Q: What does PET-OMat-S (machine-learned potential) give for CaPd2P2 [I4/mmm] (+1% biaxial strain in the (001) plane)?
A: The energy relative to the unstrained structure is 1.373 meV atom⁻¹ and the average of the two in-plane principal stresses (tension taken as positive) is 1.285 GPa.